SrGdF5 in P4/mmm
functional: DSH
net magnetic moment μ: 1.00 μB/atom

ScBi3Ru2O9 in C2/m, P = 15 GPa
functional: DFT-HSE06
computed band gap Eg: 0.00 eV

CeNi in Cmcm, uniaxial strain ε = -0.5% along [010]
functional: DFT-r2SCAN
DOS within ~0.2 eV of EF: 2.001 states/eV per atom
average vF: 1.666 10⁵ m/s

Sr3In2O5Te in P4/mmm
functional: SevenNet-l3i5 (machine-learned potential)
remark: without LO-TO splitting
highest optical phonon frequency at Γ: 677 cm^-1

BaMg2Cu3 in P4/mmm
functional: DFT-HSE06
average volume per atom: 20.4 Å³/atom

Co4AgRu5 in P4/mmm
functional: DFT-r2SCAN
DOS within ~0.2 eV of EF: 1.175 states/eV per atom
DOS spin polarization near EF: -5.56 %
maximum local spin moment: 1.446 μ_B

MgIrRuCoC in Pmmm
functional: PBEsol+DMFT
long-time d-shell moment in the paramagnet (maximum over sites): 0.529 μ_B
largest equal-time local magnetic moment of any d shell: 1.507 μ_B
quasi-particle mass in units of the bare band mass: 1.573

Sr2Ca2Sb2Se in I4/mmm
functional: SevenNet-0 (machine-learned potential)
second-order elastic constant C44: 1.92 GPa
isotropic Poisson ratio (VRH): 0.365